Computed values

Cd3MgS2Te2 in R3m / r2SCAN / calculated minimum vertical band gap: 0.589 eV
NaSnCl$_3$ in Cm, #8 / evGW0@r2SCAN / calculated E$_{gap}$: 5.24 eV
Fr$_2$NiF$_6$ in Fm-3m, #225 / PET-MAD-S 1.6 (machine-learned potential) / V/N: 20.0 Å³ per atom
CaCrRh2 in P4/mmm, at 3 GPa / WC / mean density of states in a window of roughly ±0.2 eV centred on E$_F$: 0.775 states/eV per atom / mean carrier speed at the Fermi energy: 3.224 10⁵ m/s / spin polarization near the Fermi level: 34.50 % / maximum site-projected spin moment: 1.768 μB
cubic perovskite SrNbO3 in Pm-3m / MS0 / mean density of states in a window of roughly ±0.2 eV centred on E$_F$: 0.239 states/eV per atom
Mg$_2$Cd$_2$S$_2$TeSe in Pm, #6 / HSE06 / photon energy at which the absorption coefficient reaches 10 μm⁻¹: 3.918 eV / reflectance R at λ = 589 nm: 16.05 % / RI at 589 nm: 2.337 / optical extinction coefficient at a wavelength of 589 nm: 0.002 / RI at 193 nm: 2.335 / optical extinction coefficient at a wavelength of 193 nm: 1.399
MnFe$_6$Ge$_6$ in Immm, #71 / MACE-MPA-0 (machine-learned potential) / bulk modulus B: 126 GPa
MoPt$_7$ in I4/mmm, #139 / EAM (force field) / elastic tensor component C$_{44}$: 73.31 GPa / Voigt-Reuss-Hill Poisson ratio ν$_{VRH}$: 0.400 / longitudinal wave speed c$_L$ in a polycrystal: 4.039 km s⁻¹ / transverse sound velocity v$_t$ of the polycrystalline aggregate: 1.648 km s⁻¹ / θ$_D$^el: 224.4 K
NaKIn$_2$O$_2$ in Cm, #8 / r2SCAN / theoretical density: 4.293 g/cm3 / mean nearest-neighbour distance: 2.336 angstrom / cell length a: 12.55 angstrom / cell length b: 3.415 angstrom / lattice constant c: 6.051 angstrom / conventional unit cell angle β: 105.0 deg
HfW$_3$C$_2$N$_2$ in R-3m, #166 / HISS / calculated E$_{gap}$: 0.00 eV
LaAgAuGa2 in P4/nmm / rVV10+U / V/N: 22.0 Å³ per atom
Mg$_3$TeSe$_2$ in Immm, #71, +1% biaxial strain parallel to (010) / HSE06 / V/N: 22.5 Å³ per atom
InBiS2 in P2/c / PET-MAD-S 1.6 (machine-learned potential) / V/N: 25.3 Å³ per atom
Zn2Cd3S3Se2 in R3m / r2SCAN / harmonic mean of the directional hole effective masses: 0.386 mₑ
Cd7S3SeTe3 in R3m / r2SCAN / V/N: 24.0 Å³ per atom
Pb2ZnTe3 in Immm / LDA (remark: doubtful: it includes the strain energy of another functional's geometry) / E$_{form}$: -0.23 eV/atom
Cu$_4$Hg$_2$SiGeS$_4$Se$_4$ in P1, #1, at p = 2 GPa / MACE-MPA-0 (machine-learned potential) / V/N: 21.2 Å³ per atom
Ca$_4$Ni$_4$Si$_3$Ge in R3, #146, +4.5% (0001) biaxial strain, out-of-plane dimension fixed / r2SCAN / mean density of states in a window of roughly ±0.4 eV centred on E$_F$: 0.379 states/eV per atom / total energy per atom referenced to zero strain: 40.28 meV/atom / average in-plane normal stress (+ tensile, − compressive): 6.712 GPa
TiAg$_2$Al in Fm-3m, #225 / EAM (force field) / V/N: 17.9 Å³ per atom
Cd$_2$SnO$_4$ in Fddd, #70 / SG4 / harmonic mean of the directional hole effective masses: 2.716 mₑ / modulus of rigidity (Hill average): 21.23 GPa / aggregate Young's modulus Y (VRH): 59.28 GPa / Voigt-Reuss-Hill Poisson ratio ν$_{VRH}$: 0.396 / longitudinal wave speed c$_L$ in a polycrystal: 4.300 km s⁻¹
Au$_2$PBi in I-42d, #122 / r2SCAN / E$_{form}$: 0.09 eV/atom
MnFe$_5$Al$_6$ in P4/mmm, #123, [110], [001] shear strain component = +3.38% / LDA / net magnetic moment μ: 0.40 μ_B/atom
LaYSbBi in R3m, +2% uniaxial strain along [11-20] / r2SCAN+D3(BJ)-ATM+SOC / mean density of states in a window of roughly ±0.2 eV centred on E$_F$: 0.135 states/eV per atom
AlGaS$_2$Se in Cmc2$_1$, #36 / PBEsol+D3(BJ) / harmonic mean of the directional hole effective masses: 0.889 mₑ